Calculated properties

otherwise clean AlN(10-10), reaction Al(CH3)2* + H* → AlCH3* + CH4(g) (elimination from an adsorbed fragment; the group's CH3 leaves with the other site's H) at two bonded surface atoms (Al-H and N-Al(CH3)2), 1.23 nm² cell by HSE06-D3(BJ)//r2SCAN+rVV10 (remark: not checked against measurements; the surface rearranged as it relaxed) → reaction energy to the separated products 1.23 eV, ΔE_rxn to the adsorbed products, prior to product desorption 0.79 eV, energy required to desorb the gaseous product 0.44 eV
otherwise H-covered 3C-SiC(001)-2×1, reaction SiH2(g) → SiH2* (addition to dangling bonds; one Si atom bonds to the bare site) at a bare Si atom, a neighbouring Si bears H, 1.52 nm² cell by ωB97M-V//r2SCAN+rVV10 (remark: not checked against measurements; a structure isn't fully relaxed) → E_rxn (product vs. separated reactants) -2.43 eV
α-cristobalite SiO2(101) with 4.9 single silanols per nm², reaction B-O-H* + InMe3 → B-O-InMe2* + CH4 (next cycle's ligand exchange; following O-H* + BCl3 → O-BCl2* + HCl and then O-BCl2* + H2O → O-BCl(OH)* + HCl and then O-BCl(OH)* + H2O → O-B(OH)2* + HCl; the grafted B is bonded to one O of the surface), 1.63 nm² cell by HSE06-D3(BJ)//r2SCAN+rVV10 (remark: not checked against measurements; other bonds change too) → reaction energy after byproduct desorption, relative to the separated reactants -1.60 eV, energy change on going from infinitely separated reactants to surface-bound products, before any desorb -1.69 eV, energy required to desorb the gaseous product 0.10 eV
β-Si3N4(0001) with 6.0 NH2 and 6.0 NH per nm², reaction N-SiH(NMe2)2* + NH2 → N-SiH(NH2)(NMe2)* + NMe2 (ligand's substitution by a radical; following N-H* + SiH(NMe2)3 → N-SiH(NMe2)2* + HNMe2; the grafted Si is bonded to one NH of the surface), 1.50 nm² cell by HSE06-D3(BJ)//r2SCAN+rVV10 with a ωB97M-V cluster correction (remark: not checked against measurements) → net reaction energy including product desorption, from separated reactants to separated products -0.55 eV, reaction energy excluding product desorption (separated reactants to adsorbed products) -0.95 eV, ΔE_des of the gaseous product 0.40 eV
H-terminated Si(110) (one H per surface Si atom), etch step (*Si)(*SiH)2SiH + H(g) → Si-H-Si, with the radical bridging the two atoms whose bond has parted (H• breaking the Si-Si chain bond), 1.25 nm² cell by r2SCAN+rVV10 (remark: not checked against measurements) → energy of reaction (infinitely separated reactants to product) -0.48 eV
the reaction AlH(dmap)* → Al(dmap)* + H* on Al/Cu-terminated η2-CuAl(001) (axes b < c < a), dmap: 1-dimethylamino-2-propoxide by r2SCAN+rVV10//rev-vdW-DF2 (remark: this method puts whole depositions too far uphill) → reaction energy with each species adsorbed separately 0.36 eV
O loss from adsorbed HCHO to give CH2* and O* on Ru(0001) after preadsorption of 1.9 C5H5 per nm², 1.59 nm² cell by RPBE//rev-vdW-DF2 (remark: not checked against measurements) → reaction energy with each species adsorbed separately -0.87 eV
dissociation of Al(CH3)3* into Al(CH3)2* and CH3* on the Al/Sc-terminated Al3Sc(111) surface precovered with 10.3 Sc atoms per nm², 1.16 nm² cell by rev-vdW-DF2 (remark: this method puts whole depositions too far uphill; the surface itself rearranges; the program warned about an electronic state) → reaction energy with each species adsorbed separately -0.15 eV